We ran HSE12s on a substitutional indium impurity at the zinc site (6-fold site) in Ti3Zn3N (Fd-3m) (1/12 substitution) and found that its N(E) within ~0.4 eV of E_F is 0.512 states/eV per atom.
When a neutral nitrogen vacancy defect (next to 4 Cr, 1 Mo and 1 Ta) in TaMo2CrN2 (P4mm) (supercell size: 24 atoms) is calculated with r2SCAN+rVV10 (remark: doubtful), the N(E) within ~0.4 eV of E_F is 0.410 states/eV per atom, the spin polarization around the Fermi energy is 30.09 %, the total magnetic moment per cell is 8.349 Bohr magnetons and the largest atomic spin magnetic moment is 2.448 Bohr magnetons.
We ran BLYP on a neutral iridium vacancy defect (10-fold site) in SrIr6SiAs3 (P-6m2) (supercell size: 33 atoms) and found that its N(E) within ~0.4 eV of E_F is 0.414 states/eV per atom.
We ran PBEsol on a neutral rhodium vacancy defect in IrRh (R-3m) (supercell size: 32 atoms) and found that its N(E) within ~0.4 eV of E_F is 1.165 states/eV per atom.